Simulation summary

[PBE] Ba2HfZrO6 (P4/mmm, tetragonal), (110)-plane biaxial strain: -2.4%, cell clamped out of plane (remark: doubtful): hole conductivity effective mass (directional harmonic mean) = 1.235 m_0
[mBJ] 24R-SiC, +1% equibiaxial strain in (0001): hole conductivity effective mass (directional harmonic mean) = 0.539 m_0; vs experiment: unstrained SiC (phase not stated): hole mass = 1 m_e (mean value)
[LDA] Cd5ZnTe6 (P3m1, trigonal), +2.25% equibiaxial strain in (11-20): hole conductivity effective mass (directional harmonic mean) = 0.132 m_0, average in-plane stress (tensile positive) = 1.658 GPa
[PBE] ordered W0.75Mo0.25O3 (Amm2, orthorhombic), +1.2% uniaxial strain parallel to [010] (remark: doubtful): hole conductivity effective mass (directional harmonic mean) = 1.681 m_0
[PBE] NaLiI6O16 (P-4, tetragonal), at 5 gigapascals (remark: doubtful): hole conductivity effective mass (directional harmonic mean) = 1.596 m_0
[PBEsol] Ge3Si3N8 (Pm), -1.5% uniaxial strain along [100]: hole conductivity effective mass (directional harmonic mean) = 1.273 m_0, E(ε) − E(0) = 2.019 meV per atom, uniaxial stress σ (positive in tension) = -3.632 GPa
[PBE] ScNbO4 (Cmmm, orthorhombic): hole conductivity effective mass (directional harmonic mean) = 2.172 m_0
[TPSS] marcasite-type RuP2 (Pnnm, orthorhombic), +2% uniaxial strain parallel to [100]: hole conductivity effective mass (directional harmonic mean) = 0.256 m_0
[PBE] CuInW2O8 (P2), +2% uniaxial strain along [001], other dimensions held (remark: doubtful): hole conductivity effective mass (directional harmonic mean) = 2.885 m_0
[PBEsol] Pb2HfTiO6 (R3m, rhombohedral): hole conductivity effective mass (directional harmonic mean) = 0.594 m_0, G_VRH = 44.03 GPa, Hill-averaged Young's modulus = 119.9 GPa, elastic tensor component C11 = 256.3 GPa, elastic tensor component C12 = 116.4 GPa
[optB86b-vdW] ScAl3O6 (Cm, monoclinic): hole conductivity effective mass (directional harmonic mean) = 2.301 m_0
[PBE+D3] Ag3SbO3 (R3c, rhombohedral): hole conductivity effective mass (directional harmonic mean) = 1.243 m_0
[SCAN] RbSrLaTeO6 (F-43m, cubic) (remark: doubtful): hole conductivity effective mass (directional harmonic mean) = 1.998 m_0
[vdW-DF-C09] ordered AlTe0.5Se0.5 (R3m, rhombohedral): hole conductivity effective mass (directional harmonic mean) = 0.313 m_0, G_VRH = 14.73 GPa, Hill-averaged Young's modulus = 37.72 GPa, elastic tensor component C11 = 81.96 GPa, elastic tensor component C12 = 23.15 GPa
[optB88-vdW] AlB3N3P (Imm2, orthorhombic): hole conductivity effective mass (directional harmonic mean) = 0.572 m_0
[r2SCAN] ordered Na1.5Li1.5P (P3m1, trigonal): hole conductivity effective mass (directional harmonic mean) = 0.618 m_0